DFT results

Calculations on bare Pd(111) following hydrogen adsorption, 22.9 × 10¹⁴ cm⁻² H added (0.79 nm^2 surface supercell) with r²SCAN+rVV10 (remark: from a provisional projection; its electronic state is in doubt; r2SCAN+rVV10's magnetism here may be an artefact) yield a mean ICOHP of the intact back bonds to Pd before the modification (surface Pd bonded to 1 H of the added atoms) of -0.86 eV and a mean ICOHP of the intact back bonds to Pd after the modification (surface Pd bonded to 1 H of the added atoms) of -0.78 eV.